Calculated properties

We ran rSCAN on orthorhombic TaGa in Cmmm, no. 65 (+1.5% [010] uniaxial strain) and found that its DOS within ~0.2 eV of E_F is 0.388 states/eV per atom, its average Fermi velocity is 5.836 10⁵ m/s, its strain energy per atom is 1.832 meV/atom and its uniaxial tensile stress (negative in compression) is 2.288 GPa.

We ran DFT (LDA) on monoclinic InBN2 in Cm, no. 8 (+2% [010] uniaxial strain) and found that its calculated band gap E_g is 0.30 eV.